DFT results

crystal & symmetry & theory & average volume per atom [Å³ per atom] \\
\hline
Hf2O3Se & P21, monoclinic & r2SCAN+rVV10 & 14.5 \\
BiPo3Te2 & P-3m1 & r2SCAN+D4 & 35.0 \\
CoFeVO4 & P41 & r2SCAN+U & 10.6 \\
CdAg2SiTe4 & I-4, tetragonal & HSE06+D3 & 30.0 \\